Simulation summary

triclinic AlGe (aluminum germanide) (P-1, no. 2)
functional: r2SCAN
Im ε_inter at ħω = 0.5 eV: 6.2
Im ε_inter at ħω = 0.75 eV: 12
Im ε_inter at ħω = 1 eV: 15
Im ε_inter at ħω = 1.25 eV: 15
Im ε_inter at ħω = 1.5 eV: 21
Im ε_inter at ħω = 2 eV: 30

orthorhombic MgRh2In2 intermetallic (Imma, no. 74)
functional: r2SCAN
Im ε_inter at ħω = 0.5 eV: 30
Im ε_inter at ħω = 0.75 eV: 19
Im ε_inter at ħω = 1 eV: 23
Im ε_inter at ħω = 1.25 eV: 25
Im ε_inter at ħω = 1.5 eV: 20
Im ε_inter at ħω = 2 eV: 11

LaPtSn3 (P21/m)
functional: r2SCAN
Im ε_inter at ħω = 3 eV: 17
Im ε_inter at ħω = 5 eV: 8.6

orthorhombic NbZnAl intermetallic (Imma, no. 74)
functional: r2SCAN
Im ε_inter at ħω = 3 eV: 20
Im ε_inter at ħω = 5 eV: 10

cubic MgSn3 intermetallic (Pm-3m, no. 221)
functional: r2SCAN
Im ε_inter at ħω = 0.5 eV: 366
Im ε_inter at ħω = 0.75 eV: 104
Im ε_inter at ħω = 1 eV: 72
Im ε_inter at ħω = 1.25 eV: 64
Im ε_inter at ħω = 1.5 eV: 35
Im ε_inter at ħω = 2 eV: 12

tetragonal CaAc2Si2 (calcium actinium silicide) (P4/mbm, no. 127)
functional: r2SCAN
Im ε_inter at ħω = 3 eV: 14
Im ε_inter at ħω = 5 eV: 7.0

monoclinic La4 Sb1 Sn1 Te2 (P2/m, no. 10)
functional: r²SCAN+rVV10
Im ε_inter at ħω = 3 eV: 8.5
Im ε_inter at ħω = 5 eV: 8.6

trigonal ScPd2ZnGa2 intermetallic (P-3m1, no. 164)
functional: r2SCAN
Im ε_inter at ħω = 0.5 eV: 95
Im ε_inter at ħω = 0.75 eV: 40
Im ε_inter at ħω = 1 eV: 26
Im ε_inter at ħω = 1.25 eV: 17
Im ε_inter at ħω = 1.5 eV: 21
Im ε_inter at ħω = 2 eV: 11

tetragonal TiPd5Cu2 intermetallic (I4/mmm, no. 139)
functional: r2SCAN
Im ε_inter at ħω = 3 eV: 14
Im ε_inter at ħω = 5 eV: 5.4

Ca3Cu9Ga2 (Immm)
functional: r2SCAN
Im ε_inter at ħω = 3 eV: 6.4
Im ε_inter at ħω = 5 eV: 5.0

MgZr3Rh4 (R-3m)
functional: r2SCAN
Im ε_inter at ħω = 0.5 eV: 53
Im ε_inter at ħω = 0.75 eV: 27
Im ε_inter at ħω = 1 eV: 17
Im ε_inter at ħω = 1.25 eV: 16
Im ε_inter at ħω = 1.5 eV: 15
Im ε_inter at ħω = 2 eV: 11

tetragonal Ta4MoAs4 (tantalum molybdenum arsenide) (I4/m, no. 87)
functional: r2SCAN
Im ε_inter at ħω = 3 eV: 15
Im ε_inter at ħω = 5 eV: 11

monoclinic ordered Ba0.5Sr0.5As2 (Pm, no. 6)
functional: r²SCAN+rVV10
Im ε_inter at ħω = 3 eV: 10
Im ε_inter at ħω = 5 eV: 9.5

hexagonal Y3Mg3PdPt2 intermetallic (P-62m, no. 189)
functional: r2SCAN
Im ε_inter at ħω = 0.5 eV: 89
Im ε_inter at ħω = 0.75 eV: 61
Im ε_inter at ħω = 1 eV: 39
Im ε_inter at ħω = 1.25 eV: 22
Im ε_inter at ħω = 1.5 eV: 15
Im ε_inter at ħω = 2 eV: 16

monoclinic Ce2Mo2C3 (cerium molybdenum carbide) (C2/m, no. 12)
functional: r2SCAN
Im ε_inter at ħω = 3 eV: 13
Im ε_inter at ħω = 5 eV: 12

tetragonal SrAgSi (strontium silver silicide) (I-4m2, no. 119)
functional: r2SCAN
Im ε_inter at ħω = 0.5 eV: 70
Im ε_inter at ħω = 0.75 eV: 44
Im ε_inter at ħω = 1 eV: 18
Im ε_inter at ħω = 1.25 eV: 13
Im ε_inter at ħω = 1.5 eV: 11
Im ε_inter at ħω = 2 eV: 14

tetragonal Ca3AgAu4 intermetallic (P4/mmm, no. 123)
functional: r2SCAN
Im ε_inter at ħω = 0.5 eV: 78
Im ε_inter at ħω = 0.75 eV: 42
Im ε_inter at ħω = 1 eV: 20
Im ε_inter at ħω = 1.25 eV: 12
Im ε_inter at ħω = 1.5 eV: 9.2
Im ε_inter at ħω = 2 eV: 14

orthorhombic Y6Ir5Au intermetallic (Immm, no. 71)
functional: r2SCAN
Im ε_inter at ħω = 3 eV: 8.5
Im ε_inter at ħω = 5 eV: 11

Ca3ZrZn4 (P4/mmm)
functional: r2SCAN
Im ε_inter at ħω = 0.5 eV: 50
Im ε_inter at ħω = 0.75 eV: 46
Im ε_inter at ħω = 1 eV: 36
Im ε_inter at ħω = 1.25 eV: 23
Im ε_inter at ħω = 1.5 eV: 14
Im ε_inter at ħω = 2 eV: 9.8

Ca2Ni2Ge (Fdd2)
functional: r2SCAN
Im ε_inter at ħω = 3 eV: 8.2
Im ε_inter at ħω = 5 eV: 5.1

Pt6Al2B (Fm-3m)
functional: r2SCAN
Im ε_inter at ħω = 0.5 eV: 12
Im ε_inter at ħω = 0.75 eV: 5.1
Im ε_inter at ħω = 1 eV: 8.1
Im ε_inter at ħω = 1.25 eV: 22
Im ε_inter at ħω = 1.5 eV: 36
Im ε_inter at ħω = 2 eV: 40

MgAu4Zn2Ga (R-3m)
functional: r2SCAN
Im ε_inter at ħω = 0.5 eV: 60
Im ε_inter at ħω = 0.75 eV: 43
Im ε_inter at ħω = 1 eV: 35
Im ε_inter at ħω = 1.25 eV: 32
Im ε_inter at ħω = 1.5 eV: 29
Im ε_inter at ħω = 2 eV: 21

cubic ScZrNiZn intermetallic (F-43m, no. 216)
functional: r2SCAN
Im ε_inter at ħω = 0.5 eV: 87
Im ε_inter at ħω = 0.75 eV: 35
Im ε_inter at ħω = 1 eV: 26
Im ε_inter at ħω = 1.25 eV: 20
Im ε_inter at ħω = 1.5 eV: 15
Im ε_inter at ħω = 2 eV: 10

monoclinic As3 S4 Y8 (C2/m, no. 12)
functional: r2SCAN
Im ε_inter at ħω = 3 eV: 5.1
Im ε_inter at ħω = 5 eV: 5.7

TmOsB4 (Pbam)
functional: r2SCAN
Im ε_inter at ħω = 0.5 eV: 34
Im ε_inter at ħω = 0.75 eV: 24
Im ε_inter at ħω = 1 eV: 18
Im ε_inter at ħω = 1.25 eV: 17
Im ε_inter at ħω = 1.5 eV: 14
Im ε_inter at ħω = 2 eV: 11

HfZr2TiCu2 (P4mm)
functional: r2SCAN
Im ε_inter at ħω = 0.5 eV: 64
Im ε_inter at ħω = 0.75 eV: 52
Im ε_inter at ħω = 1 eV: 42
Im ε_inter at ħω = 1.25 eV: 32
Im ε_inter at ħω = 1.5 eV: 29
Im ε_inter at ħω = 2 eV: 23

monoclinic As1 Bi2 La4 Se1 (P2/m, no. 10)
functional: r²SCAN+rVV10
Im ε_inter at ħω = 0.5 eV: 1.1
Im ε_inter at ħω = 0.75 eV: 0.57
Im ε_inter at ħω = 1 eV: 1.2
Im ε_inter at ħω = 1.25 eV: 3.7
Im ε_inter at ħω = 1.5 eV: 6.8
Im ε_inter at ħω = 2 eV: 7.3

rhombohedral CaY2Pt9 intermetallic (R-3m, no. 166)
functional: r2SCAN
Im ε_inter at ħω = 0.5 eV: 85
Im ε_inter at ħω = 0.75 eV: 53
Im ε_inter at ħω = 1 eV: 36
Im ε_inter at ħω = 1.25 eV: 43
Im ε_inter at ħω = 1.5 eV: 32
Im ε_inter at ħω = 2 eV: 23

orthorhombic Zn5GaAl2 intermetallic (Pbam, no. 55)
functional: r2SCAN
Im ε_inter at ħω = 0.5 eV: 120
Im ε_inter at ħω = 0.75 eV: 34
Im ε_inter at ħω = 1 eV: 15
Im ε_inter at ħω = 1.25 eV: 8.2
Im ε_inter at ħω = 1.5 eV: 6.4
Im ε_inter at ħω = 2 eV: 21

rhombohedral Ca2Y2Pt3 intermetallic (R-3m, no. 166)
functional: r2SCAN
Im ε_inter at ħω = 0.5 eV: 42
Im ε_inter at ħω = 0.75 eV: 46
Im ε_inter at ħω = 1 eV: 38
Im ε_inter at ħω = 1.25 eV: 21
Im ε_inter at ħω = 1.5 eV: 17
Im ε_inter at ħω = 2 eV: 15

V6PdGe (Pm-3)
functional: r2SCAN
Im ε_inter at ħω = 0.5 eV: 96
Im ε_inter at ħω = 0.75 eV: 58
Im ε_inter at ħω = 1 eV: 49
Im ε_inter at ħω = 1.25 eV: 53
Im ε_inter at ħω = 1.5 eV: 48
Im ε_inter at ħω = 2 eV: 31

trigonal ordered YCuSn0.5Ge0.5 (P3m1, no. 156)
functional: r2SCAN
Im ε_inter at ħω = 3 eV: 11
Im ε_inter at ħω = 5 eV: 10